Computed values

Calculations on the V_In-Ga_Zn associate in indium gallium zinc oxide in P2/m (Ga and Zn ordered in rows, charge -2, on the In site with 6 O at 2.15 to 2.21 Å, atom: O with 1 Zn at 1.88 Å and 2 In at 2.06 Å, 2.4 Å from the defect) with r2SCAN ΔSCF (remark: such values missed their lab check) yield a core-level O 1s binding-energy shift (relative to the same site in the perfect crystal) of -1.58 eV, a core-level O 1s binding-energy shift (relative to the mean over O's sites in the perfect crystal) of -1.82 eV, an initial-state part of the O 1s shift (relative to the same site in the perfect crystal) of -1.71 eV and a final-state (screening) part of the O 1s shift (relative to the same site in the perfect crystal) of 0.13 eV.